DFT results

When orthorhombic Mg2Rh2Ge in Immm, No. 71 is calculated with DFT (r2SCAN), the field gradient Vzz (Mg) is -1.25 ×10²¹ V/m², the field gradient's asymmetry (Mg) is 0.49, the quadrupole coupling size (Mg) is 6.00 MHz, the highest NQR line (Mg) is 1.73 MHz, the field gradient Vzz (Rh) is -12.2 ×10²¹ V/m² and the field gradient's asymmetry (Rh) is 0.13.
When triclinic C16H11CdIN2O in P-1, No. 2 is calculated with r2SCAN+rVV10, the electrons per atom (filled shells, C 2p) is 2.7, the band centre from the valence band top (filled shells, C 2p) is -5.53 eV, the electrons per atom (filled shells, O 2p) is 4.9, the band centre from the valence band top (filled shells, O 2p) is -4.05 eV, the electrons per atom (filled shells, I 5p) is 5.6 and the band centre from the valence band top (filled shells, I 5p) is -1.30 eV.
When monoclinic V3Rh7 in C2/m, No. 12 is calculated with DFT (r2SCAN), the volume is 13.5 Å³ per atom.
When rhombohedral CaYbAsCl in R3m, No. 160 is calculated with r2SCAN+rVV10, the plasma frequency is 0.83 eV, the rms Fermi velocity is 1.58 ×10⁵ m/s, the resistivity times mean free path is 195 ×10⁻¹⁶ Ω m², the lowest plasma frequency is 0.78 eV, the highest plasma frequency is 0.86 eV and the resistivity times mean free path along best axis is 178 ×10⁻¹⁶ Ω m².